DFT results

PBE0-D3(BJ) on r²SCAN+rVV10 geometries run on H-free amorphous silicon oxycarbide with 9 at.% C (Si₄₂C₁₀O₆₄ model), reaction Si-O + H2S → Si-SH + H-O of one molecule with one Si-O bond, attack at Si 4-fold coordinated by O, leaving O 2-fold coordinated by Si with a 133° bond angle, one 1.67 Å bond chosen for low TS and product energies (remark: barely checked against measurements; the glass is a bond-switching model; probably about 0.2 eV too low, to judge by coupled cluster on molecules) finished: saddle-point energy (isolated molecule + pristine glass taken as zero) = 0.49 eV, activation energy relative to the molecule's lowest-energy state next to the bond = 0.98 eV
r²SCAN+rVV10 run on α-quartz SiO₂(0001) surface with 9.7 geminal OH groups per nm², etch step (*O)2SiF2 + HCl(g) + NH3(g) → (*O)SiClF2 + *OH + NH3(g) (HCl breaking the Si-O back bond, with NH3 as the proton's relay), simulation cell of 1.44 nm² (remark: this method missed its lab check on barriers; a higher saddle may lie on the way; the saddle covers only a later part of the step) finished: energy of the transition state with respect to the infinitely separated reactants = 0.15 eV